DFT results

| compound | symmetry | case | theory | remark | result |
|---|---|---|---|---|---|
| NiTeO4 | No. 74 | (110) face, 6.4 Å thick film | HISS | not the ground state | valence band maximum below the vacuum level 7.38 eV |
| Hf6PtP2 | No. 189 | (10-10) face, 6.3 Å thick film | r²SCAN | - | density of states within about 0.2 eV of the Fermi energy 0.990 states/eV per atom |
| ordered Cd0.2Zn0.8O | No. 82 | - | r2SCAN+D4 | - | electron effective mass 0.14 mₑ |
| ordered Hf0.5Zr0.5WC2 | No. 12 | (010) face, 7.9 Å thick film | PBEsol | - | theoretical band gap 0.00 eV |
| ordered Zr0.5Ti0.5Te2 | No. 10 | In incorporated on the Ti sublattice (In_{Ti}), 1/4 substitution | rev-vdW-DF2 | - | substitution energy 2.18 eV |
| Co6Ni3Cu | No. 38 | - | r²SCAN | - | density of states within about 0.2 eV of the Fermi energy 0.684 states/eV per atom; spin polarization near E_F -60.39 %; largest single-site spin moment (m_max) 1.982 μ_B |
| ordered Ga0.25Al0.75As0.25P0.25Sb0.5 | No. 8 | - | TM | - | E_form -0.20 eV/atom |
| Rb2LiRhH6 | No. 164 | (11-20) face, 11.8 Å thick film | r²SCAN | - | surface energy per unit area 0.35 J/m^2 |